Computed values

compound	symmetry	method	remark	highest-frequency Γ mode without LO–TO splitting [cm⁻¹]
Li2BAsO4	Cc, no. 9	DFT (r2SCAN)	without LO-TO splitting	1440
hexagonal antiperovskite Ba3BiN	-	r2SCAN+rVV10	without LO-TO splitting	447
SrSiF6	R-3m	DFT (r2SCAN)	without LO-TO splitting	727
GeCl2	Pnma, no. 62	DFT (r2SCAN)	without LO-TO splitting	326